First-principles data

PBEsol+D3(BJ) gives a (010)-oriented ordered MgGe0.5Si0.5O3 surface (P21/c, no. 14) (7.6 Å film) an ionization potential of 6.23 eV.

r2SCAN+D3(BJ)-ATM gives a (11-20)-oriented Sc2AsS surface (R-3m, no. 166) (5.6 Å film) a surface energy of 1.50 J/m2.

MACE-MPA-0 (machine-learned potential) predicts that the (100) surface of LaAgO (P4/nmm) (12.0 Å film) has a surface energy of 0.66 J/m2.

r²SCAN predicts that a neutral Zr monovacancy (V_Zr) (8-fold site) in Zr3AgZn2 (P4/mmm, no. 123) (24-atom cell) has a mean outward shift of the defect site's first shell of neighbours of -0.224 Å and a largest shift of a host atom of 0.224 Å.

GAM predicts that a neutral Co-on-Pt antisite in Co2PtNi (P4/mmm) (32-atom cell) has a density of states within about 0.4 eV of the Fermi level of 1.152 states/eV per atom, a spin polarisation near the Fermi level of -75.43 %, a net spin moment of the cell of 41.27 μB and a largest spin moment on one atom of 1.986 μB.

GGA-PBEsol gives a (10-10)-oriented Ca3Mg3In2 surface (P-62m, no. 189) (6.9 Å film) (remark: doubtful) a density of states within about 0.2 eV of the Fermi level of 0.790 states/eV per atom.

SG4 gives the (010) surface of Sr3In4Ga2 (C2/m) (9.7 Å film) a density of states within about 0.2 eV of the Fermi level of 0.646 states/eV per atom.

r²SCAN predicts that K on the Cs site (K_Cs) in CsMg2Cd2As3 (P-4m2, no. 115) (1 in 4) has a lattice constant a of 4.485 Å, a lattice constant c of 10.80 Å, a mean distance from the doped site to its 20 nearest neighbours of 4.171 Å and a change in volume per atom of -1.221 %.